[DFT (PBEsol)] polar orthorhombic (Pca21) ZrO2 with Y on 3.12% of the cation sites and V on 3.12% of the cation sites, stress-free, one quasi-random Zr30YVO64 cell (remark: not checked against measurements): calculated E_g (counting any defect levels) = 1.76 eV
[HSE06 on r2SCAN+rVV10 geometries] polar orthorhombic (Pca21) ZrO2 with Ga on 6.25% of the cation sites and compensating vacancies on 1.56% of the O sites, (111) film at -1% biaxial strain, one quasi-random Zr30Ga2O63 cell (remark: not checked against measurements; the polar phase is strongly distorted): calculated E_g (counting any defect levels) = 5.22 eV
[DFT-LDA] layered hexagonal (held flat) Ga0.75Sc0.25N with B on 2.08% of the cation sites, stress-free, one quasi-random Ga35Sc12BN48 cell (remark: the same calculation in HSE06 missed its lab check): calculated E_g (counting any defect levels) = 1.85 eV
[DFT-LDA] rs-GaN with 25 cation% Ca and 12.5 cation% Ta, fully relaxed Ga30Ca12Ta6N48 supercell, one special quasi-random structure (remark: the same calculation in HSE06 missed its lab check): calculated E_g (counting any defect levels) = 1.48 eV
[HSE06 on r2SCAN+rVV10 geometries] wurtzite AlN with Lu on 33.3% of the cation sites, (0001) film at +2% biaxial strain, one quasi-random Al32Lu16N48 cell, uniform polarization reversal through the layered hexagonal structure: calculated E_g (at the transition state) = 2.53 eV
[HSE06 on r2SCAN+rVV10 geometries] bulk PbTiO3 crystal with tetragonal P4mm symmetry, at -1% biaxial strain in its (001) plane (remark: not checked against measurements): calculated E_g = 2.97 eV
[DFT (PBEsol)] monoclinic (P21/c) ZrO2 with Mn on 6.25% of the cation sites and compensating vacancies on 3.12% of the O sites, stress-free, one quasi-random Zr30Mn2O62 cell (remark: not checked against measurements): calculated E_g (counting any defect levels) = 1.45 eV
[HSE06 on r2SCAN+rVV10 geometries] ZrO2, tetragonal, S.G. P42/nmc, 6.25% of cation sites occupied by Ce, -2% biaxial strain relative to the polar phase's (111) plane, lowest-energy orientation for this phase, one Zr30Ce2O64 SQS cell (remark: not checked against measurements): calculated E_g (counting any defect levels) = 4.28 eV
[HSE06 on r2SCAN+rVV10 geometries] zb-AlN:Ga with Ga on 83.3% of cation sites, fully relaxed Ga40Al8N48 supercell, one special quasi-random structure (remark: this method missed its lab check): calculated E_g (counting any defect levels) = 3.43 eV
[HSE06 on r2SCAN+rVV10 geometries] monoclinic (P21/c) HfO2 where Y and Ge occupy 12.5% and 6.25% of the cation sites and compensating vacancies occupy 3.12% of the O sites, fully relaxed Hf26Y4Ge2O62 supercell, one special quasi-random structure (remark: not checked against measurements): calculated E_g (counting any defect levels) = 5.31 eV
[HSE06 on r2SCAN+rVV10 geometries] antipolar orthorhombic (Pbca) HfO2 with Sm on 12.5% of the cation sites and compensating vacancies on 3.12% of the O sites, stress-free, one quasi-random Hf28Sm4O62 cell (remark: not checked against measurements; 4f levels left out): calculated E_g (counting any defect levels) = 5.67 eV
[HSE06 on r2SCAN+rVV10 geometries] centrosymmetric orthorhombic (Pbcn) Hf0.5Zr0.5O2 with Ga dopants on 3.12% and Ta dopants on 3.12% of the metal sites, fully relaxed Hf15Zr15GaTaO64 supercell, one special quasi-random structure (remark: not checked against measurements): calculated E_g (counting any defect levels) = 5.84 eV